Calculated properties

r2SCAN run on CaRh3 (C2/m, monoclinic) finished: number of 4d electrons per rhodium atom in filled states = 8.4, normalized first moment of the occupied Rh 4d projected density of states about EF = -2.38 eV
r2SCAN run on AgGaMo2O8 (P-3m1, trigonal) finished: number of 4d electrons per silver atom in filled states = 9.9, occupied Ag 4d band center relative to the valence band maximum = -0.88 eV, number of 4s electrons per gallium atom in filled states = 0.4, occupied Ga 4s band center relative to the valence band maximum = -7.24 eV, number of 4p electrons per gallium atom in filled states = 0.7, occupied Ga 4p band center relative to the valence band maximum = -5.21 eV
r2SCAN run on Pd5Zn2In (I4/mmm, tetragonal) finished: number of 5p electrons per indium atom in filled states = 2.0, normalized first moment of the occupied In 5p projected density of states about EF = -3.69 eV
r2SCAN+rVV10 run on Sb4O6I (C2/m, monoclinic) finished: number of 5s electrons per antimony atom in filled states = 1.5, normalized first moment of the occupied Sb 5s projected density of states about EF = -6.59 eV, number of 5p electrons per antimony atom in filled states = 1.5, normalized first moment of the occupied Sb 5p projected density of states about EF = -3.95 eV, number of 2p electrons per oxygen atom in filled states = 5.0, normalized first moment of the occupied O 2p projected density of states about EF = -3.58 eV
r2SCAN+rVV10 run on BaSnS3 (Pnma) finished: number of 5p electrons per barium atom in filled states = 6.0, occupied Ba 5p band center relative to the valence band maximum = -11.92 eV, number of 5s electrons per tin atom in filled states = 1.2, occupied Sn 5s band center relative to the valence band maximum = -7.83 eV, number of 5p electrons per tin atom in filled states = 2.0, number of 3p electrons per sulfur atom in filled states = 4.9
r2SCAN run on Sc3Zn3Al (Imm2, orthorhombic) finished: number of 3d electrons per scandium atom in filled states = 2.0, normalized first moment of the occupied Sc 3d projected density of states about EF = -1.40 eV, number of 3d electrons per zinc atom in filled states = 9.9, normalized first moment of the occupied Zn 3d projected density of states about EF = -7.29 eV, number of 3p electrons per aluminum atom in filled states = 3.0, normalized first moment of the occupied Al 3p projected density of states about EF = -2.55 eV
r2SCAN run on Ti4ZnGaN2 (P-6m2, hexagonal) finished: number of 3d electrons per titanium atom in filled states = 2.8, normalized first moment of the occupied Ti 3d projected density of states about EF = -2.45 eV, number of 3d electrons per zinc atom in filled states = 9.9, normalized first moment of the occupied Zn 3d projected density of states about EF = -6.98 eV, number of 4s electrons per gallium atom in filled states = 1.2, normalized first moment of the occupied Ga 4s projected density of states about EF = -6.30 eV
r2SCAN run on YZrNi4Ga2 (P-6m2, hexagonal) finished: number of 4s electrons per gallium atom in filled states = 1.2, normalized first moment of the occupied Ga 4s projected density of states about EF = -7.24 eV, number of 4p electrons per gallium atom in filled states = 2.6, normalized first moment of the occupied Ga 4p projected density of states about EF = -3.09 eV
r2SCAN run on KYSiS4 (P21, monoclinic) finished: number of 3p electrons per potassium atom in filled states = 6.0, occupied K 3p band center relative to the valence band maximum = -12.79 eV, number of 4d electrons per yttrium atom in filled states = 1.7, number of 3p electrons per silicon atom in filled states = 2.2, number of 3p electrons per sulfur atom in filled states = 4.8, occupied S 3p band center relative to the valence band maximum = -1.79 eV
r2SCAN+rVV10 run on Y5Sb3 (P63/mcm) finished: number of 4d electrons per yttrium atom in filled states = 2.2, normalized first moment of the occupied Y 4d projected density of states about EF = -1.98 eV, number of 5s electrons per antimony atom in filled states = 1.5, normalized first moment of the occupied Sb 5s projected density of states about EF = -10.00 eV, number of 5p electrons per antimony atom in filled states = 3.7, normalized first moment of the occupied Sb 5p projected density of states about EF = -3.27 eV
r2SCAN run on La2CoN3 (Immm) finished: number of 2p electrons per nitrogen atom in filled states = 4.0, normalized first moment of the occupied N 2p projected density of states about EF = -2.61 eV
r2SCAN+rVV10 run on TlBaLaBr6 (P-31c, trigonal) finished: number of 4f electrons per lanthanum atom in filled states = 0.2, occupied La 4f band center relative to the valence band maximum = -1.18 eV, number of 4p electrons per bromine atom in filled states = 5.5, occupied Br 4p band center relative to the valence band maximum = -1.54 eV